| crystal | space group | case | theory | remark | E_surf [J/m^2] |
|---|---|---|---|---|---|
| LaRuSn3(1 0 0) surface | I4mm | film thickness 7.1 Å | LDA | doubtful: it includes the strain energy of another functional's geometry | 1.2 |
| YZn2Ga2(1 0 0) surface | I4/mmm | film thickness 6.1 Å | r2SCAN | doubtful: the cells may differ in a second way, such as a distortion that only some of them made, so their differences needn't come from the stated change | 1.2 |
| LiAg3Cl4(1 0 0) surface | I-42m | film thickness 11.6 Å | PBEsol | - | 0.2 |
| LaAu3Al3 | Pmmn | (010) surface, 10.6 Å film | r2SCAN | - | 1.4 |
| TiCo2NiSi2(1 0 0) surface | Pmn2_1 | film thickness 7.2 Å | r2SCAN | - | 2.4 |
| SrCaAu2Zn2(11-20) surface | P-3m1 | film thickness 11.3 Å | PET-MAD-S 1.6 (machine-learned potential) | - | 0.8 |
| cesium strontium bromide(11-20) surface | R3c | film thickness 16.7 Å | SCAN+rVV10 | doubtful: it includes the strain energy of another functional's geometry | 0.3 |
| Fr2TaCl6(1 1 1) surface | Fm-3m | film thickness 18.0 Å | r2SCAN+SOC | - | 0.1 |
| Rb2LiAlF6(11-20) surface | P-3m1 | film thickness 8.8 Å | r2SCAN+SOC | doubtful: it includes the strain energy of another functional's geometry | 0.3 |
| IrNi4(1 0 0) surface | I4/m | film thickness 8.4 Å | optPBE-vdW | doubtful: it includes the strain energy of another functional's geometry | 2.5 |
| Ta5W4Cu | P4/mmm | (110) surface, 9.1 Å film | r2SCAN | - | 2.9 |
| vanadium aluminum carbide(11-20) surface | R3m | film thickness 8.6 Å | PET-MAD-S 1.6 (machine-learned potential) | - | 2.9 |